Calculated properties

Compound & System & Theory & Remark & Result \\
\hline
bare Co(0001) & reaction SiMe3* → SiMe2* + Me* (further dissociation; following SiMe3(NMe2) → SiMe3* + NMe2*; the grafted Si is bonded to three Co of the surface), 0.84 nm² cell & r²SCAN+rVV10 & - & net charge of the reacting Co atom from Bader analysis of the transition state -0.08 e; net charge of the reacting Si atom from Bader analysis of the transition state 1.88 e; net charge of the reacting C atom from Bader analysis of the transition state -0.47 e \\
(0001) surface of wurtzite CoO bearing 5.7 bridging OH groups per square nanometre, representing cobalt native oxide & reaction MoOF4 → MoOF3* + F*, surface cell area 1.40 nm² & r²SCAN+rVV10 & other bonds change too & qB(reacting Co, TS) from Bader charge analysis 1.29 e; qB(reacting O, TS) from Bader charge analysis -1.00 e; qB(reacting Mo, TS) from Bader charge analysis 2.88 e; qB(reacting F, TS) from Bader charge analysis -0.78 e \\
bare Ru(0001) slab & reaction CCTBA → Co2(CO)5(C6H10)* + CO* (CCTBA = dicobalt hexacarbonyl tert-butylacetylene), surface cell area 1.01 nm² & r²SCAN+rVV10 & - & qB(reacting Co, TS) from Bader charge analysis 0.59 e; qB(reacting C, TS) from Bader charge analysis 0.69 e \\